Computed values

NiPdSn2O8 (Imm2) by r²SCAN (remark: doubtful: the average over energy may be far from the value at the Fermi level itself, and can even change the other way) → density of electronic states g(E) within roughly 0.4 eV on either side of the Fermi level 0.239 states/eV per atom
SrCaS4 (P4/nbm) by evGW0@PBEsol → computed band gap 2.82 eV
CsKGe2H6 (Pm) by HSE06 → computed smallest direct gap 3.229 eV, VRH shear modulus G 5.48 GPa, isotropic Young's modulus in the Voigt–Reuss–Hill (VRH) scheme 13.83 GPa, Poisson's ratio (Hill) 0.262, isotropic aggregate V_P 2.522 km/s, polycrystalline transverse sound velocity 1.431 km/s
AgCrP2S6 (P2/c), +2.4% uniaxial strain along [001], other dimensions held by rev-vdW-DF2 (remark: not the ground state; doubtful) → harmonic average of the effective mass of holes over crystal directions 1.171 m0